Al4 Ga1 In2 O12 Sc1 [P1]
functional: LDA
CBM effective mass: 0.34 m0

Ga1 In2 N6 Sc3 [C2/m]
functional: PBE
CBM effective mass: 0.07 m0

MgZnAl4O8 [F-43m]
functional: LDA
CBM effective mass: 0.35 m0

Cd1 Cl6 Ge1, 2D form
functional: optB88-vdW
CBM effective mass: 4.45 m0